Calculated properties

potassium silver arsenide (K₃Ag₃As₂) (space group R3̄m)
functional: an optimally tuned hybrid with spin-orbit coupling
computed band gap: 1.8 eV

strontium zinc tin selenide (SrZnSnSe₄) (space group Ama2)
functional: HSE06 hybrid DFT
computed band gap: 2.7 eV
observed: SrZnSnSe4 (orthorhombic): band gap 2.14 eV